First-principles data

1. LiSb3O4F2 [Amm2]: hybrid DFT (HSE06) (remark: doubtful: two programs disagree under PBEsol) cell volume per atom 16.1 Å³ per atom
2. Ga₂Al₅P₇ [R3m], -1% uniaxial strain along [11-20]: hybrid DFT (HSE06) cell volume per atom 20.3 Å³ per atom
3. WPt₃ [R3̄m]: DFT (r2SCAN) cell volume per atom 15.4 Å³ per atom
4. CrMoCN [P3m1], -2% biaxial strain in the (0001) plane: DFT-PBEsol unit-cell parameter a 2.726 Å, cell parameter along the c axis 5.454 Å, theoretical density 8.229 g/cm3, average nearest-neighbor distance ⟨d_NN⟩ 2.048 Å, shortest N–neighbor distance in the first coordination shell 2.024 Å, longest N–X distance (X = first-shell neighbor) 2.144 Å
5. Ba₂BiCl [R3̄m]: SCAN+rVV10 cell volume per atom 39.3 Å³ per atom
6. HfV2SnS8 [P2/m]: BEEF-vdW (remark: doubtful: it relaxed to a cell whose proportions differ from the given one's by over 8%) ΔH_f -0.88 eV atom⁻¹
7. C₆H₈O₂ [C2/c], at 8 GPa: B3LYP calculated smallest direct gap 3.671 eV
8. Ga2AlSb3 [Cm]: DFT (r2SCAN) cell volume per atom 29.1 Å³ per atom